Simulation summary

Task: estimate the r2SCAN meta-GGA result for CaMoB4 in P6/mmm (remark: doubtful: two programs disagree under PBEsol).
Answer: bulk resistivity at room temperature 15.0 μΩ·cm

Task: estimate the r2SCAN meta-GGA result for W2Ti2Ge3Si5 in P4mm.
Answer: bulk resistivity at room temperature 19.7 μΩ·cm

Task: estimate the r2SCAN meta-GGA result for TaNi in P4/nmm (in the unit cell of TaPd).
Answer: bulk resistivity at room temperature 26.4 μΩ·cm

Q: What does r2SCAN meta-GGA give for ZrRuAl in Cmcm?
A: The bulk resistivity at room temperature is 26.6 μΩ·cm.

Q: What does r2SCAN meta-GGA give for W7Ge in Pm-3?
A: The bulk resistivity at room temperature is 28.8 μΩ·cm.

Task: estimate the DFT (PBEsol) result for SrRuGa in P4/nmm.
Answer: bulk resistivity at room temperature 50.5 μΩ·cm

Q: What does DFT (PBEsol) give for NiCuIn in F-43m?
A: The bulk resistivity at room temperature is 8.0 μΩ·cm.

Task: estimate the r2SCAN meta-GGA result for CaScCu2Ga2 in P-3m1.
Answer: bulk resistivity at room temperature 17.5 μΩ·cm

Q: What does DFT (PBEsol) give for Ca2Ag3 in Immm (in the unit cell of Ca2Pd3)?
A: The bulk resistivity at room temperature is 15.3 μΩ·cm.

Task: estimate the r2SCAN meta-GGA result for Nb4MoAl in P4/mmm.
Answer: bulk resistivity at room temperature 22.8 μΩ·cm

Task: estimate the r2SCAN meta-GGA result for La4SiSeS2 in P2/m (in the unit cell of Y4SiSeS2).
Answer: bulk resistivity at room temperature 20.6 μΩ·cm

Q: What does DFT (PBEsol) give for Y3CoAl3Si2 in P-62m?
A: The bulk resistivity at room temperature is 32.7 μΩ·cm.

Task: estimate the DFT (PBEsol) result for PtRu in R-3m (in the unit cell of PtCu).
Answer: bulk resistivity at room temperature 7.9 μΩ·cm

Q: What does r2SCAN meta-GGA give for SrRhZn in Imma?
A: The bulk resistivity at room temperature is 39.2 μΩ·cm.

Task: estimate the DFT (PBEsol) result for Nb4GaSiN2 in P-6m2.
Answer: bulk resistivity at room temperature 32.6 μΩ·cm

Q: What does r2SCAN meta-GGA give for TaPt2Cu in I4/mmm?
A: The bulk resistivity at room temperature is 29.0 μΩ·cm.